DFT results

wurtzite aluminium nitride in P63mc, H–B defect pair (H_i–B_Al), charge 0, spin 1/2, about Cs symmetry, nucleus: Al with 4 N at 1.87 to 1.93 Å, 3.1 Å from the atom with the most spin, mean of 2 alike; r2SCAN on HSE06 geometries (remark: this charge is never the stable one; the isotropic part lacks core polarization); isotropic ²⁷Al hyperfine coupling a: 14.6 MHz; axial ²⁷Al hyperfine coupling b (A∥ = a + 2b): 1.15 MHz